Formula & Symmetry & Case & Method & Result \\
\hline
SrCo(AsO₄)(OH) & P2₁2₁2₁ & (001) surface, terminated by CoH over 3 O & r²SCAN+U & shift of the outer H atoms toward the vacuum, relative to the slab midplane 1.38 Å; shift of the outer Co atoms toward the vacuum, relative to the slab midplane -0.45 Å \\
tin disulfide & R3̄m & (0001) surface, terminated by S over Sn & r²SCAN+rVV10 & shift of the outer S atoms toward the vacuum, relative to the slab midplane 0.00 Å \\
SrPdAgGe₂ & I4̄m2 & (112) surface, terminated by Ge over SrPdAg & DFT-r2SCAN & shift of the outer Ge atoms toward the vacuum, relative to the slab midplane 0.03 Å \\
Cd3BeS4 & I-42m & (001) surface, ending in half a plane of Cd over 2 S & DFT-r2SCAN & shift of the outer Cd atoms toward the vacuum, relative to the slab midplane -1.11 Å \\
Ag₂MgSiS₄ & I4̄ & (110) surface, terminated by half a layer of AgMg over S & DFT-r2SCAN & shift of the outer Mg atoms toward the vacuum, relative to the slab midplane -1.39 Å; shift of the outer Ag atoms toward the vacuum, relative to the slab midplane -0.85 Å \\
SmAgAs₂ & P4/nmm & (112) surface, terminated by As over Sm & DFT-r2SCAN & shift of the outer As atoms toward the vacuum, relative to the slab midplane 0.15 Å \\
Y₅ZrN₆ & C2/m & (131) surface, terminated by N over Y₅ZrN₄ & DFT-r2SCAN & shift of the outer N atoms toward the vacuum, relative to the slab midplane -0.12 Å \\
MnSn₄Te₅ & I4 & (100) surface, terminated by Te over Sn & r²SCAN+rVV10 & shift of the outer Te atoms toward the vacuum, relative to the slab midplane -0.17 Å \\
ScMn₂Ga₅ & I4/mmm & (103) surface, terminated by half a layer of Ga over half a layer of Sc, half a layer of Ga and Mn & DFT-r2SCAN & shift of the outer Ga atoms toward the vacuum, relative to the slab midplane 0.04 Å \\
Zr₂TiN & Immm & (011) surface, terminated by half a layer of Ti over Zr & DFT-r2SCAN & shift of the outer Ti atoms toward the vacuum, relative to the slab midplane -0.26 Å \\
Ba₂SrSnO & Imma & (011) surface, terminated by half a layer of O over 2 Ba & r²SCAN+rVV10 & shift of the outer O atoms toward the vacuum, relative to the slab midplane -0.58 Å \\
Ca₅P₈ & C2/m & (131) surface, terminated by P over P and Ca₅P₄ & DFT-r2SCAN & shift of the outer P atoms toward the vacuum, relative to the slab midplane -0.62 Å \\
SrIr2As2 & I4/mmm & (001) surface, ending in half a plane of Sr over As & DFT-r2SCAN & shift of the outer Sr atoms toward the vacuum, relative to the slab midplane -0.52 Å \\
PbS₃ & P2₁/m & (100) surface, terminated by Pb over S & r²SCAN+rVV10 & shift of the outer Pb atoms toward the vacuum, relative to the slab midplane -0.10 Å \\
Ta6Mo5Mn & Immm & (101) surface, ending in half a plane of MoMn over 2 Ta & DFT-r2SCAN & shift of the outer Mn atoms toward the vacuum, relative to the slab midplane -0.02 Å; shift of the outer Mo atoms toward the vacuum, relative to the slab midplane -0.19 Å \\
Sn4(C2O4)(PO4)2 & P21/c & (010) surface, ending in O (out of CO) over Sn, O (out of SnO), O, P, O, Sn (out of SnO), C (out of CO), 4 O, CO, Sn, SnO, O, O, P, P, O, O, SnO, Sn, CO and 4 O & DFT-r2SCAN & shift of the outer O atoms toward the vacuum, relative to the slab midplane -0.03 Å \\
molybdenyl nitrate & P2₁/c & (100) surface, terminated by O over ON & r²SCAN+rVV10 & shift of the outer O atoms toward the vacuum, relative to the slab midplane 0.01 Å \\
rock-salt CdS & Fm-3m & (311) surface, ending in half a plane of S over Cd & DFT-r2SCAN & shift of the outer S atoms toward the vacuum, relative to the slab midplane 0.16 Å \\
CoTiWO₆ & P3̄1c & (21̄1̄4) surface, terminated by half a layer of O over O, half a layer of O and CoTiW & r²SCAN+U & shift of the outer O atoms toward the vacuum, relative to the slab midplane 0.52 Å \\
Ge₂SbS₃ & P2₁/m & (100) surface, terminated by S over Ge & r²SCAN+rVV10 & shift of the outer S atoms toward the vacuum, relative to the slab midplane 0.02 Å \\
β-lanthanum & - & (110) surface, terminated by La over La & DFT-r2SCAN & shift of the outer La atoms toward the vacuum, relative to the slab midplane -0.12 Å \\
Sr₂VN₃ & C2/c & (001) surface, terminated by N over Sr & DFT-r2SCAN & shift of the outer N atoms toward the vacuum, relative to the slab midplane -0.10 Å \\
Y₂BiGaS₆ & P2₁/m & (100) surface, terminated by Bi over half a layer of S and S & r²SCAN+rVV10 & shift of the outer Bi atoms toward the vacuum, relative to the slab midplane -0.28 Å \\
YbSe₂ & P4/nmm & (100) surface, terminated by half a layer of YbSe₂ over YbSe₂ & DFT-r2SCAN & shift of the outer Yb atoms toward the vacuum, relative to the slab midplane -0.30 Å \\
ScSn2 & I41/amd & (101) surface, ending in Sc over Sn, Sn, Sc and Sn & DFT-r2SCAN & shift of the outer Sc atoms toward the vacuum, relative to the slab midplane -0.38 Å \\
AgPb4O4Cl & P4/n & (001) surface, ending in half a plane of Cl over 4 Pb & r²SCAN+rVV10 & shift of the outer Cl atoms toward the vacuum, relative to the slab midplane -0.19 Å \\
mullite-type Al₅O₆(BO₃) & - & (010) surface, terminated by Al over half a layer of O, B, half a layer of O and 2 Al & DFT-r2SCAN & shift of the outer Al atoms toward the vacuum, relative to the slab midplane -1.36 Å \\
L12 ZrPt₃ & - & (110) surface, terminated by half a layer of ZrPt over 2 Pt & DFT-r2SCAN & shift of the outer Zr atoms toward the vacuum, relative to the slab midplane -0.22 Å; shift of the outer Pt atoms toward the vacuum, relative to the slab midplane -0.16 Å \\
Li₃RhH₆ & Pnma & (100) surface, terminated by Li over LiH₂ & DFT-r2SCAN & shift of the outer Li atoms toward the vacuum, relative to the slab midplane -0.49 Å \\
Er(OH)₂Cl & P2₁/m & (001) surface, terminated by Cl over H & r²SCAN+rVV10 & shift of the outer Cl atoms toward the vacuum, relative to the slab midplane -0.06 Å \\
RbSm3F10 & Fm-3m & (111) surface, ending in 3 F over 3 F and RbSm3 & DFT-r2SCAN & shift of the outer F atoms toward the vacuum, relative to the slab midplane 0.04 Å \\
SrBi₃ & Pm3̄m & (100) surface, terminated by half a layer of Bi over SrBi & r²SCAN+rVV10 & shift of the outer Bi atoms toward the vacuum, relative to the slab midplane -0.19 Å \\